First-principles data

Compound, Symmetry, Method, Electron band mass [m0]
CdCuS3Sc, "Cm, no. 8", LDA, 0.32